Calculated properties

Calculations on an extra In atom in fluorosilicate glass (SiOF) with 7% F (charge +3, mean over cells' lowest sites) with r2SCAN (remark: the glass is a bond-switching model) yield a Bader charge on the In atom of 2.10 e and a total magnetic moment of 0 Bohr magnetons. Calculations on tricarbonyl(1,3-cyclohexadiene)ruthenium adsorbed on Ru(0001) (clean surface) (1.01 nm² cell) with rev-vdW-DF2//r2SCAN+rVV10 (remark: this method missed its lab check on desorption) yield a molecular E_ads, negative for exothermic adsorption of -3.58 eV.